Calculated properties

When P on Si's site next to interstitial H in β-Si3N4 (space group P63/m) (net spin 1 μB at charge -1 and 0 μB at charge -2) is calculated with DD-r²SCAN + one-dimensional multiphonon theory with HSE06 coupling (remark: it has rearranged away from the named sites; one charge is never the lowest (negative U); such values missed their lab check badly, and real capture can be far faster), the direct multiphonon electron capture cross-section at 300 K, charge state -1 is 5.1e-20 cm².

We ran transition-state theory on HSE06-D3(BJ)//r²SCAN+rVV10 with a ωB97M-V cluster correction on the reaction GeH3* + H* → GeH2* + H2(g) (elimination from an adsorbed fragment; the group's H leaves with the other site's H) at the two atoms of one dimer (Ge-GeH3 and Ge-H) on otherwise H-saturated Si(001)(2×1) (lateral cell area of 2.36 nm²) (remark: not checked against measurements; may be too high, as the path was followed without spin) and found that its common logarithm of the reaction rate constant over the barrier (s⁻¹) at T = 400 °C is -3.7, its common logarithm of the reaction rate constant over the barrier (s⁻¹) at T = 600 °C is 0.5, its common logarithm of the reaction rate constant over the barrier (s⁻¹) at T = 800 °C is 3.1 and its common logarithm of the reaction rate constant over the barrier (s⁻¹) at T = 1000 °C is 4.9.

We ran LAK ΔSCF on r²SCAN geometries on an O atom (neighbours Zn at 1.92 Å (which has 4 O), Ga at 1.94 Å (4 O), Zn at 1.96 Å (4 O); 2.64 Å from the defect) at an O vacancy holding one H (charge -1; as H on metal; the missing O was bonded to 2 Ga and 1 Zn; nearest metals Ga at 1.9 Å, Zn at 2.1 Å, Ga at 2.7 Å, Ga at 3.1 Å and Zn at 3.4 Å) in amorphous InGaZnO4 (remark: not checked against measurements; a learned potential made the glass; it may ionize in a larger cell; metals trap two of the electrons, and in HSE06 such forms are almost never as stable as charge +1; without the cell's charged background, about 0.2 eV higher per unit of positive charge) and found that its oxygen 1s core-level binding energy minus its mean value in the film without defects is -1.14 eV.

We ran rev-vdW-DF2//r²SCAN+rVV10 on the reaction O-H* + Si2Cl6 → O-SiCl3* + SiHCl3 (first ligand exchange; SiCl3 = trichlorosilyl) on hydroxylated α-cristobalite SiO2(101) (single silanols, 4.9 OH/nm²) (lateral cell size 1.63 nm²) (remark: not checked against measurements) and found that its adsorption energy E_ads of the reactant (negative = exothermic) is -0.54 eV, its net energy change from isolated reactants to isolated products is -1.16 eV, its final-state energy with the by-product desorbed, referenced to the isolated reactants (best site found) is -1.28 eV, its reaction energy from isolated reactants to adsorbed products (before desorption) is -1.46 eV and its volatile by-product desorption energy is 0.30 eV.